Calculations on a 2D sheet of AsO4P (space group Pnma, #62) (1-layer) with PBEsol+D3(BJ) yield a calculated band gap of 4.43 eV.